Computed values

Within G₀W₀@r2SCAN, before the exciton, ZnIn2SnO6 (R3, No. 146) is found to have a calculated fundamental gap from G0W0 without electron–hole interaction of 3.32 eV.